Task: estimate the SevenNet-0 (machine-learned potential) result for a neutral tellurium vacancy in PtSeTe (space group P3m1) (27-atom simulation cell, with respect to the elemental phases) (remark: doubtful: it includes the strain energy of another functional's geometry).
Answer: formation energy 0.32 eV

Q: What does r2SCAN give for a neutral aluminum-on-indium antisite defect in ordered Sc₀.₅In₀.₂₅Al₀.₂₅N (space group Pmm2) (32-atom simulation cell, with respect to the elemental phases)?
A: The formation energy is -2.99 eV.

Task: estimate the PBEsol result for a neutral Ag vacancy (site 2 of 2) in 4H-Ag (space group P63/mmc) (36-atom cell, from the pure elements) (remark: doubtful).
Answer: formation energy 1.05 eV

Q: What does r2SCAN give for a neutral beryllium-on-silicon antisite defect in NbYBe₂Si₂ (space group P-3m1) (24-atom supercell, +2% in-plane biaxial strain, (0001)-oriented in the ordered crystal's frame, pure-element reservoirs) (remark: doubtful: it includes the strain energy of another functional's geometry)?
A: The formation energy is 1.09 eV.

Q: What does AM05 give for a neutral silicon vacancy in ordered Ge₀.₅Si₀.₅O₂ (space group P2₁/c) (36-atom simulation cell, with respect to the elemental phases) (remark: doubtful: it includes the strain energy of another functional's geometry)?
A: The formation energy is 14.68 eV.

Task: estimate the r2SCAN result for a neutral Hf vacancy in HfZr3N4 (space group Imm2) (32-atom cell, from the pure elements).
Answer: formation energy 4.22 eV

Task: estimate the PBE result for a neutral gallium-on-aluminum antisite defect in ordered CuAl₀.₅Ga₀.₅Se₂ (space group I-4) (40-atom simulation cell, with respect to the elemental phases).
Answer: formation energy 0.59 eV

Task: estimate the PBEsol result for a neutral arsenic vacancy (site 2 of 2) in ordered AlP₀.₂₅Sb₀.₂₅As₀.₅ (space group I-4) (32-atom simulation cell, with respect to the elemental phases).
Answer: formation energy 3.62 eV

Task: estimate the r2SCAN+D3(BJ) result for neutral interstitial oxygen in PtSnS₂Se₂ (space group P3m1) (24-atom simulation cell, with respect to the elemental phases).
Answer: formation energy -0.82 eV

Task: estimate the PET-OMat-S (machine-learned potential) result for a neutral zirconium vacancy in Ti₂ZrN₃ (space group P-3m1) (24-atom simulation cell, with respect to the elemental phases).
Answer: formation energy 2.72 eV

Task: estimate the PET-OMat-S (machine-learned potential) result for a neutral indium-on-aluminum antisite defect in CuPt-ordered In₀.₅Al₀.₅P (space group R3m) (28-atom simulation cell, with respect to the elemental phases).
Answer: formation energy 0.67 eV

Task: estimate the PBEsol result for a neutral Ga vacancy (site 2 of 2) in Ag3Li3Ga2 (space group P-6m2) (24-atom cell, from the pure elements).
Answer: formation energy 0.93 eV

Task: estimate the PBE+D3 result for a neutral selenium vacancy (site 1 of 6) in ordered In₀.₅Al₀.₅Se (space group Cm) (36-atom simulation cell, with respect to the elemental phases) (remark: doubtful: it includes the strain energy of another functional's geometry).
Answer: formation energy 3.23 eV

Task: estimate the PET-OMat-S (machine-learned potential) result for a neutral scandium vacancy (site 3 of 4) in ordered Sc₀.₆₂₅Al₀.₃₇₅N (space group Cmm2) (32-atom simulation cell, with respect to the elemental phases).
Answer: formation energy 8.81 eV

Q: What does MACE-MPA-0 (machine-learned potential) give for a neutral niobium-on-indium antisite defect in InNb₂C MAX phase (32-atom simulation cell, with respect to the elemental phases)?
A: The formation energy is 0.59 eV.

Q: What does MACE-MPA-0 (machine-learned potential) give for a neutral zinc self-interstitial in ZnSe (space group I-4m2) (Se-rich chemical potentials, 32 atoms per supercell, biaxial ε_∥ = +1.2% in (001))?
A: The formation energy is 3.76 eV.

Q: What does rev-vdW-DF2 give for a neutral Se vacancy in MoSSe (space group P-6m2) (24-atom cell, from the pure elements)?
A: The formation energy is 2.72 eV.

Q: What does SevenNet-l3i5 (machine-learned potential) give for a neutral germanium vacancy in PbSrGe₂O₆ (space group P4/mmm) (30-atom simulation cell, with respect to the elemental phases)?
A: The formation energy is 4.51 eV.

Task: estimate the SevenNet-l3i5 (machine-learned potential) result for a neutral germanium vacancy (next to 1 Pb and 3 Si) in PbSiGe₂ (space group Pmn2₁) (32-atom simulation cell, with respect to the elemental phases).
Answer: formation energy 0.89 eV

Task: estimate the r2SCAN+SOC result for a neutral titanium-on-tantalum antisite defect in TaTiN₂ (space group P-3m1) (36-atom simulation cell, with respect to the elemental phases) (remark: doubtful: it includes the strain energy of another functional's geometry).
Answer: formation energy -1.20 eV

Q: What does PBE give for a neutral sulfur-on-selenium antisite defect in Tl₃AsSe₂S (space group Cm) (28-atom simulation cell, with respect to the elemental phases)?
A: The formation energy is 0.00 eV.

Task: estimate the r2SCAN result for a neutral Sn vacancy (site 1 of 2) in MgZnSn2O6 (space group R3) (40-atom cell, from the pure elements).
Answer: formation energy 10.66 eV

Q: What does LDA give for a neutral molybdenum vacancy (site 2 of 6) in Mo₆Li₂P₃Cl₃ (space group Pm) (28-atom simulation cell, with respect to the elemental phases) (remark: doubtful: it includes the strain energy of another functional's geometry)?
A: The formation energy is 1.14 eV.

Q: What does PBEsol give for a neutral zinc vacancy in beta-Zn₂BaP₂ (25-atom simulation cell, with respect to the elemental phases)?
A: The formation energy is 1.74 eV.

Q: What does PET-OMat-S+D3(BJ) (machine-learned potential) give for a neutral nitrogen-on-phosphorus antisite defect (site 2 of 3) in Ga₂NP (space group P3m1) (36-atom simulation cell, with respect to the elemental phases)?
A: The formation energy is -0.75 eV.

Q: What does revPBE give for a neutral selenium-on-sulfur antisite defect in ordered Mg₀.₅Cd₀.₅S₀.₅Se₀.₅ (space group P3m1) (36-atom simulation cell, with respect to the elemental phases) (remark: doubtful: it includes the strain energy of another functional's geometry)?
A: The formation energy is 0.32 eV.

Task: estimate the r2SCAN result for a neutral Si interstitial in SiO2 (space group C2) (24-atom cell, O-rich) (remark: doubtful: it includes the strain energy of another functional's geometry).
Answer: formation energy 12.57 eV

Q: What does r2SCAN+rVV10 give for neutral interstitial hydrogen in cassiterite (SnO₂) (supercell size: 24 atoms, chemical potential limit: Sn-rich) (remark: doubtful: it includes the strain energy of another functional's geometry)?
A: The formation energy is 0.73 eV.

Q: What does revPBE+D3(BJ) give for neutral interstitial hydrogen in cubic Ag₃PO₄ (32-atom simulation cell, with respect to the elemental phases) (remark: doubtful: it includes the strain energy of another functional's geometry)?
A: The formation energy is 0.92 eV.

Task: estimate the PBEsol result for a neutral In vacancy in InGaAl2Sb4 (space group P3m1) (32-atom cell, from the pure elements) (remark: doubtful).
Answer: formation energy 1.67 eV

Q: What does PET-OMAD-S (machine-learned potential) give for a neutral nitrogen vacancy in TiN (space group I4/mmm) (Ti-rich chemical potentials, 32 atoms per supercell, biaxial ε_∥ = +3% in (001))?
A: The formation energy is -1.06 eV.

Q: What does MACE-MPA-0 (machine-learned potential) give for a neutral hafnium vacancy in AlTaHfC (space group P-3m1) (32-atom simulation cell, with respect to the elemental phases)?
A: The formation energy is 4.34 eV.